{"compound": "H₂S adsorbed on GaN(0001) with 3/4 ML Cl (three Cl per four top Ga atoms)", "system": "associative (non-dissociative) adsorption at 0.95 nm⁻²", "method": "ωB97M-V//r2SCAN+rVV10", "remark": "not checked against measurements; the slab has an unscreened polarization field; a bond of the surface opens", "adsorption energy (negative if bound) [eV]": -0.41}
{"compound": "unimolecular gas-phase decomposition of Mo(NH₂) to Mo + NH₂", "method": "PBE0-D3(BJ)//ωB97X-D3(BJ)", "remark": "not checked against measurements; a structure keeps a stray imaginary mode", "BDE(0 K) [eV]": 2.64}
{"compound": "isolated system of one neutral bromine atom and one neutral lanthanum atom", "system": "ΔE = E_pair − ΣE_atom, lowest electronic state identified", "method": "scalar-relativistic PBE0", "remark": "not checked against measurements", "E_int at R = 0.7 Å [eV]": 944.3, "E_int at R = 0.8 Å [eV]": 569.2, "E_int at R = 0.9 Å [eV]": 360.5, "E_int at R = 1 Å [eV]": 239.1, "E_int at R = 1.1 Å [eV]": 162.8, "E_int at R = 1.2 Å [eV]": 112.0}
{"compound": "hydroxylated α-Al₂O₃(0001) surface with 15.3 bridging OH groups per nm²", "system": "surface O atom (bonded to H and 2 Al, and to C of the adsorbate; donating 2 H bonds to O; level with the adsorbate-free surface's top heavy atom) beside intact adsorbed CH2, 0.73 nm⁻² coverage", "method": "HSE06 ΔSCF on r2SCAN+rVV10 geometries", "remark": "at best metastable, as a reacted form is lower", "oxygen 1s ionisation energy referred to the adsorbate-free surface's vacuum level after calibration against a single measured line [eV]": 537.12, "oxygen 1s core-electron binding energy shift (ΔCEBE) from the same level in the substrate [eV]": 2.96}